We ran vdW-DF-cx on silicon tetrachloride (SiCl₄) in I4̄3m and found that its volume is 34 Å^3/atom.
When Mg₄SSe₂Te in I4̄2m is calculated with SCAN+rVV10, the E_f is -1.4 eV atom⁻¹.
When CsKLaBiS4 in P2/m (on the lattice of CsKLaBiSe4) is calculated with HSE (remark: doubtful), the direction-averaged hole mass mh (harmonic mean) is 0.858 mₑ.
When TlIn₄I₅ (thallium indium iodide) in R3̄m is calculated with PET-OMat-S (machine-learned potential), the softest optical mode frequency at q = 0 (negative if unstable) is 19.76 cm-1.
When Nb₃V intermetallic in Cmcm is calculated with LDA, the mean density of states in a window of roughly ±0.2 eV centred on EF is 1.470 states/eV per atom.
We ran PET-OMat-S (machine-learned potential) on Hf₂TaSi₂ (hafnium tantalum silicide) in P4/mbm and found that its volume is 17 Å^3/atom.
We ran GGA-PBEsol on Y₆Fe₄AgAu intermetallic in I4/mmm and found that its elastic constant C13 is 58.90 GPa, its elastic constant C33 is 116.8 GPa, its elastic constant C44 is 30.44 GPa, its largest atomic spin magnetic moment is 1.690 μ_B, its ν_VRH is 0.322 and its longitudinal wave speed cL in a polycrystal is 3.881 km s⁻¹.
When CoIn₂TiO₆ (cobalt indium titanium oxide) in R3 is calculated with PBEsol+DMFT, the largest local d moment surviving at long times in the paramagnet is 2.856 μ_B and the largest instantaneous d-shell magnetic moment is 2.884 μ_B.